Simulation summary

formula; space group; case; theory; result
Ga8P3As2Sb3; Pm, monoclinic; +2.4% equibiaxial strain in (100), other strain components zero; SevenNet-0 (machine-learned potential); "energy relative to the unstrained cell 10.03 meV/atom; mean in-plane stress, positive in tension 2.567 GPa"
AgCu5Al6; Pmmm, orthorhombic; -; DFT (r2SCAN); volume 13.7 Å³ per atom